r2SCAN run on vacancy-compensated Lu-doped Pca2₁ ZrO₂, Lu on 6.25% of cation sites and vacancies on 1.56% of O sites, (001) film at 0% biaxial strain, one quasi-random Zr30Lu2O63 cell, uniform polarization reversal with the polar and spacer layers swapping roles (remark: the same calculation in r2SCAN+rVV10 missed its lab check; real films switch at far lower fields) finished: intrinsic coercive field from the maximum slope of the switching path, forward = 7.6 MV/cm, theoretical intrinsic coercivity from the steepest slope of the polarization-reversal path, backward = 6.1 MV/cm
LDA run on Sr/Ti co-substituted wurtzite AlN with cation-site fractions of 8.33% Sr and 8.33% Ti, stress-free, one quasi-random Al40Sr4Ti4N48 cell, uniform polarization reversal through the layered hexagonal structure (remark: the same calculation in r2SCAN+rVV10 missed its lab check; real films switch at far lower fields) finished: intrinsic coercive field from the maximum slope of the switching path, forward = 25.2 MV/cm, theoretical intrinsic coercivity from the steepest slope of the polarization-reversal path, backward = 24.4 MV/cm
LDA run on polar orthorhombic (Pca21) ZrO2, (011) film at 0% biaxial strain, uniform polarization reversal with oxygen crossing the cation planes, through Pbcm (remark: the same calculation in r2SCAN+rVV10 missed its lab check; real films switch at far lower fields) finished: intrinsic coercive field from the maximum slope of the switching path, forward = 15.0 MV/cm, theoretical intrinsic coercivity from the steepest slope of the polarization-reversal path, backward = 15.0 MV/cm
r²SCAN+rVV10 run on Hf₀.₅Zr₀.₅O₂:(Sc,H) in the polar Pca2₁ phase, 6.25% cation-site Sc and 3.12% anion-site H, stress-free, one quasi-random Hf15Zr15Sc2O62H2 cell, uniform polarization reversal through the tetragonal structure (remark: this method missed its lab check; real films switch at far lower fields) finished: intrinsic coercive field from the maximum slope of the switching path, forward = 13.5 MV/cm, theoretical intrinsic coercivity from the steepest slope of the polarization-reversal path, backward = 12.9 MV/cm